First-principles data

hexagonal ZrP(10-11) surface [#194], terminated by half a plane of P, with P and Zr beneath / r²SCAN / work function Φ 4.39 eV
BaMn₂Ge₂(001) surface [#139], terminated by half a plane of Ba, with Ge beneath / r²SCAN / work function Φ 1.60 eV
hcp Au [P63/mmc], (0001) surface, ending in Au over Au / r²SCAN / work function Φ 5.22 eV; vs measured: Au (Fm-3m): work function = 5.1 eV (photoelectric)
stannite Cu₂CoSnSe₄(110) surface, Se-terminated, with 2 Cu beneath / r²SCAN / work function Φ 5.47 eV
YRu₂Zn₂₀(100) surface [#227], terminated by 4 Zn, with Zn beneath / r²SCAN / work function Φ 4.26 eV
Ta3P [P42/n], (001) surface, ending in 2 Ta over TaP / r²SCAN / work function Φ 4.13 eV
Co₃Al₂Si₃(010) surface [#2], Si-terminated, with Al beneath / r²SCAN / work function Φ 4.52 eV
Ba8NiPdAu2 [P2/m], (010) surface, ending in half a plane of Ba2Pd over Ba2Au / r²SCAN / work function Φ 2.21 eV
ordered Ge₀.₃₁₂₅Si₀.₆₈₇₅(031) surface [#1], Ge₅Si₁₁-terminated, with Ge₅Si₁₁ beneath / r²SCAN / work function Φ 4.79 eV
Ta₃Te₄(100) surface [#12], Te-terminated, with Ta beneath / r²SCAN / work function Φ 4.84 eV
EuSi₆(001) surface [#63], Eu-terminated, with Si beneath / r²SCAN / work function Φ 2.20 eV
Dy₃InN(111) surface [#221], Dy₃In-terminated, with N beneath / r²SCAN / work function Φ 3.62 eV
MnSnSb(001) surface [#69], terminated by 2 Sn, with Sb beneath / r²SCAN / work function Φ 4.16 eV
NiCu₃(0001) surface [#166], Cu-terminated, with Cu and Ni beneath / r²SCAN / work function Φ 4.88 eV
Pt₅InP(101) surface [#123], terminated by half a plane of Pt, with Pt and Pt beneath / r²SCAN / work function Φ 4.92 eV
HfFe₄Al₈(101) surface [#139], HfFe₂Al₂-terminated, with Al beneath / r²SCAN / work function Φ 4.32 eV
V₃As₂(110) surface [#83], terminated by 2 As, with 2 V beneath / r²SCAN / work function Φ 4.40 eV
Sc₅Ga₃(11-22) surface [#193], Ga-terminated, with 2 Sc beneath / r²SCAN / work function Φ 3.36 eV
Y₂FeAl₄Ge₂(103) surface [#139], Y-terminated, with Al beneath / r²SCAN / work function Φ 3.18 eV
Ca2AuSi2 [C2/m], (001) surface, ending in CaSi over CaSi / r²SCAN / work function Φ 3.38 eV
Mo₂As₃(20-1) surface [#12], As-terminated, with As and Mo beneath / r²SCAN / work function Φ 5.33 eV
filled skutterudite LaRu₄Sb₁₂(211) surface, Sb-terminated, with LaRu (out of LaRu₂) and Sb beneath / r²SCAN / work function Φ 4.25 eV
B2 RuGa [Pm-3m], (110) surface, ending in RuGa over RuGa / r²SCAN / work function Φ 4.73 eV
D8₈ Mn₅Si₃(10-10) surface, Si-terminated, with Mn beneath / r²SCAN / work function Φ 4.74 eV